Simulation summary

amorphous SiO2 surface with an OH density of 4.1 nm⁻², reaction O-H* + AlMe2(OiPr) → O-AlMe2* + iPrOH (AlMe2(OiPr) = isopropoxodimethylaluminium) at a full inhibitor layer of acetic acid (bound by AcOH + OH* → C2H3O2* + H2O; 3.4 per nm²), cell footprint 1.45 nm² by optB88-vdW//r²SCAN+rVV10 (remark: not checked against measurements; one patch of a glass that a learned potential made; the slab has a lower form) → transition-state energy (relative to the separated reactants) -0.65 eV, activation barrier (from the adsorbed state) 0.88 eV, reaction energy (from the separated reactants to the adsorbed products) -1.27 eV, reaction energy (from the separated reactants to the separated products) -0.73 eV